Simulation summary

At the r2SCAN+U level, AlCr7O12 [P3] shows a bulk modulus K of 231 GPa.
At the r²SCAN level, As3 Fe4 In4 O20 P1 Th8 [P4mm] shows a bulk modulus K of 136 GPa.